PdRbO6Br [P312], in the CsPdO6Br lattice
functional: DD-RSH-CAM
calculated energy gap: 4.95 eV

Ca3PBr3 [Pm-3m], -1.5% uniaxial strain along [001], other dimensions held
functional: DFT (PBEsol)
ΔE vs. the undeformed cell: 2.115 meV atom⁻¹
σ (uniaxial, tension positive): -1.567 GPa

SnAg4Mg [F-43m]
functional: DFT (r2SCAN)
D(E) averaged from about 0.2 eV below to about 0.2 eV above E_F: 0.165 states/eV per atom

AlLaSi [P-6m2], in the LaAlGe lattice
functional: DFT (PBEsol)
D(E) averaged from about 0.2 eV below to about 0.2 eV above E_F: 0.208 states/eV per atom

MgBa3O [Pm-3m], -2% (001) biaxial strain
functional: optB88-vdW
V/N: 33.8 A^3/atom

PbW4La2SiGe2C2 [I4mm]
functional: mBEEF
D(E) averaged from about 0.4 eV below to about 0.4 eV above E_F: 0.461 states/eV per atom
mixing enthalpy with respect to I4mm La2W4SiGe3C2 and I4mm La2W4Pb3SiC2: 1.523 meV atom⁻¹

NiFe2Mn2 [I4mm], under uniaxial strain of +0.5% in the [001] direction
functional: DFT (r2SCAN)
lowest zone-centre optic mode frequency (negative when imaginary): 103.0 cm⁻¹

Bi2MgS6 [C2/m]
functional: DFT (r2SCAN)
remark: doubtful
m_e*: 0.51 m₀